Ti4NbMo3C4 in R3m, neutral Nb-on-Ti antisite (site 2 of 2), 24-atom cell by HISS => DOS near EF (about ±0.4 eV) 0.503 states/eV per atom
Pd7Au3Zn2 in Fmmm, Hg-on-Zn substitution, 1 out of 6 by r2SCAN meta-GGA => DOS near EF (about ±0.4 eV) 0.667 states/eV per atom
Au2Cu13 in P-1 by r2SCAN+SOC => DOS near EF (about ±0.4 eV) 0.285 states/eV per atom
Nb2CN in Imm2, S-on-N substitution, doped with 25% sulfur by optB88-vdW => DOS near EF (about ±0.4 eV) 0.461 states/eV per atom
Ge5SiC in Imm2 by r2SCAN+SOC => DOS near EF (about ±0.4 eV) 0.083 states/eV per atom
CaCo2BP in I4mm, Mn substituting for Co, 1 in 10 by HSE06 hybrid DFT => DOS near EF (about ±0.4 eV) 0.261 states/eV per atom
V2CrB6 in P6/mmm by OFR2 => DOS near EF (about ±0.4 eV) 0.406 states/eV per atom, electron spin polarization in an energy window around EF 1.89 %, maximum atom-resolved spin moment 1.549 μ_B
Y2Pt4Ge3Si in P-4m2 by HSE06 hybrid DFT => DOS near EF (about ±0.4 eV) 0.383 states/eV per atom
CoAu3Al6 in P3m1, Cd-on-Au substitution (next to 7 Al), 1 out of 12 by rev-vdW-DF2 => DOS near EF (about ±0.4 eV) 0.269 states/eV per atom
Zr3ZnN in Cmcm by r2SCAN meta-GGA => DOS near EF (about ±0.4 eV) 0.620 states/eV per atom
Fe3CoP4 in Pm by DFT (PBEsol) => DOS near EF (about ±0.4 eV) 0.527 states/eV per atom, electron spin polarization in an energy window around EF -21.37 %, maximum atom-resolved spin moment 0.287 μ_B
TiRhAs in P31m, Mg substituting for Ti, 1 in 9 by DFT (PBEsol) => DOS near EF (about ±0.4 eV) 0.743 states/eV per atom
BaAgZn2 in R-3m by r2SCAN meta-GGA => DOS near EF (about ±0.4 eV) 0.641 states/eV per atom
δ-Al3Ni2, Cr-on-Al substitution (6-fold site), 1 out of 18 by r2SCAN+rVV10 => DOS near EF (about ±0.4 eV) 0.340 states/eV per atom, electron spin polarization in an energy window around EF 15.84 %, total magnetic moment per cell 3.474 μ_B, maximum atom-resolved spin moment 3.134 μ_B
ZrGaAl2 in I4/mmm, neutral Al vacancy, 36-atom cell by DFT (PBEsol) => DOS near EF (about ±0.4 eV) 0.408 states/eV per atom
Ti2AlC MAX phase in P6_3/mmc, Pt-on-Ti substitution, doped with 6.25% platinum by MN15-L => DOS near EF (about ±0.4 eV) 0.403 states/eV per atom
Nb5Ga2Sb in I4/mcm, neutral Sb vacancy, 32-atom host supercell by r2SCAN+SOC => DOS near EF (about ±0.4 eV) 0.545 states/eV per atom
Pt5Se9Te in P1, Nb substituting for Pt (site 5 of 5), 1 in 10 by r2SCAN+rVV10 => DOS near EF (about ±0.4 eV) 0.287 states/eV per atom
Nb6InS8 in P3, Se-on-S substitution (site 4 of 4), doped with 6.25% selenium by DFT (PBEsol) => DOS near EF (about ±0.4 eV) 0.338 states/eV per atom
Cr2MoVO6 in R3, neutral Cr vacancy (site 1 of 2), 40-atom host supercell by HSE06 hybrid DFT => DOS near EF (about ±0.4 eV) 0.030 states/eV per atom, electron spin polarization in an energy window around EF -100 %, total magnetic moment per cell 4 μ_B, maximum atom-resolved spin moment 2.480 μ_B
Au2Ga2Sb in P63/mmc by r2SCAN+SOC => DOS near EF (about ±0.4 eV) 0.342 states/eV per atom
CaTaAs2 in R-3m, Ba substituting for Ca, 1 in 7 by r2SCAN meta-GGA => DOS near EF (about ±0.4 eV) 0.416 states/eV per atom
Ti3AlC2 MAX phase, Au-on-Al substitution, doped with 25% gold by r2SCAN+SOC => DOS near EF (about ±0.4 eV) 0.351 states/eV per atom
CaSc2Pd2 in P4/mbm by r2SCAN+SOC => DOS near EF (about ±0.4 eV) 0.784 states/eV per atom